DFT (PBE) gives Pb2TiSnO6 (space group Pmm2) (+1% uniaxial strain along [100]) a calculated E$_{gap}$ of 1.9 eV.

DFT (r2SCAN) gives S$_6$Sn$_2$V (space group P$\bar{3}$m1, No. 164) (under an applied pressure of 3 GPa) a calculated E$_{gap}$ of 0.0 eV.

DFT (LDA) predicts that SI (space group Aea2) has a calculated E$_{gap}$ of 1.1 eV.

DFT (PBE) gives Al$_7$As$_6$P (space group R3m, No. 160) (cell parameters taken from Ga$_7$PAs$_6$) a calculated E$_{gap}$ of 1.5 eV.

HSE06@PBE gives W4Se3Te5 (space group P3m1) a calculated E$_{gap}$ of 0.7 eV.

DFT (LDA) gives BeTe$_4$Zn$_3$ (space group Cc, No. 9) a calculated E$_{gap}$ of 1.4 eV.

DFT (PBEsol) gives Ga2AlAs3 (space group Imm2) (+1% uniaxial strain along [010]) a calculated E$_{gap}$ of 0.8 eV.

DFT (PBE) gives chalcopyrite CuGaTe$_2$ a calculated E$_{gap}$ of 0.2 eV. In the lab, CuGaTe2 (I-42d) shows a band gap of 1.23 eV (chalcopyrite).